Computed values

Mg3LaAl8 in P3m1 was studied in DFT-r2SCAN, where its resistivity at 300 K equals 22.0 μΩ cm.